Computed values

Crystal  Symmetry  Case  Method  Remark  Surface energy per unit area [J m⁻²]
Au₃(NO₂)₄(NO₃)₁₆As  No. 2  (010) surface plane  r²SCAN+rVV10  perhaps lowered by a distortion  0.25
OI-HfO₂  -  (011) surface plane  r²SCAN  -  1.69
silver magnesium aluminum telluride (AgMg₂AlTe₄)  No. 121  (101) surface plane  r²SCAN+rVV10  -  0.51
yttrium tantalum germanide (YTaGe)  No. 129  (001) surface plane  r²SCAN  -  0.97
Ca₆Sn₂NF  No. 225  (111) surface plane  r²SCAN  -  0.74
Fe-Co-Ga compound FeCo₅Ga₆  No. 71  (112) surface plane  r²SCAN  -  1.74
LaPt2Ge2  P21/c  (101) surface  r²SCAN  -  1.22
Hf-Pt-Zn compound HfPtZn  No. 63  (021) surface plane  r²SCAN  -  1.91